Simulation summary

Si(100)-(2×1), with one Cl on each dimer atom, reaction Hf(MeCp)2Me(OMe) → HfC13H17O(Cl)* + CH3* (in which the surface's Si-Cl bond parts, with what it took from the surface in brackets; Hf(MeCp)2Me(OMe) = methoxo(methyl)bis(methylcyclopentadienyl)hafnium), 1.18 nm² cell by r2SCAN+rVV10 (remark: a product has no bond to the surface, and might desorb) → length of the new C-Si bond in the product 1.87 Å